According to r2SCAN, an isolated 1.28 nm thick (0001) slab of tungsten monocarbide in P-6m2 (conduction along [11-20] at 300 K, decomposed by atomic-sphere projection, ordered array of 6.8 oxygen adatoms per nm² on the upper face of 9 atomic layers ending in tungsten on both sides) has a share of the ballistic conductance (layer 6 from the top, C) of 0.9 %, a share of the ballistic conductance (layer 7 from the top, W) of 12.5 %, a share of the ballistic conductance (layer 8 from the top, C) of 3.3 % and a share of the ballistic conductance (layer 9 from the top, W) of 31.2 %.